DFT results

We ran DSH on 6R-PbI2 [R-3m, rhombohedral] and found that its calculated band gap is 3.38 eV. When PbI2 (P-3m1) is measured, the band gap is 2.53 eV (low temperature, exciton energy plus binding energy, exciton spectroscopy).
When Ti3S3Se2Te [P3m1, trigonal] is calculated with GFN1-xTB (tight binding) (remark: doubtful: it relaxed to a cell whose proportions differ from the given one's by over 8%), the calculated band gap is 0.00 eV.
We ran PBEsol on TaMoInC [P-3m1, trigonal] and found that its calculated band gap is 0.00 eV.
When CaLaRu2Sn2 [P4mm] (+1.5% biaxial strain in the (001) plane) is calculated with HSE12s, the calculated band gap is 0.00 eV.
When HgCd3SeTe3 [P3m1] is calculated with MS0 (remark: doubtful: the gap is so narrow that the bands may be crossed or inverted), the calculated band gap is 0.12 eV.
We ran r2SCAN+SOC on V2Sn [I4/mmm, tetragonal] (at 3 GPa) and found that its calculated band gap is 0.00 eV.
We ran r2SCAN+D3(BJ) on AsO2 [Im-3m, cubic] and found that its calculated band gap is 0.00 eV.
We ran DD-r2SCANH on SrBi2Ga2O7 [R32, rhombohedral] and found that its calculated band gap is 5.64 eV.
When MgZn3S2Se2 [R3m, rhombohedral] (+1% uniaxial strain along [0001], other dimensions held) is calculated with M06-HF, the calculated band gap is 7.66 eV.
We ran LDA on PtAs2O2 [R-3m] (at 3 GPa) and found that its calculated band gap is 0.00 eV.
We ran LDA on MgAuAgIn [F-43m, cubic] and found that its calculated band gap is 0.00 eV.
When Au6Bi3Te2Se [Cm] is calculated with r2SCAN, the calculated band gap is 0.00 eV.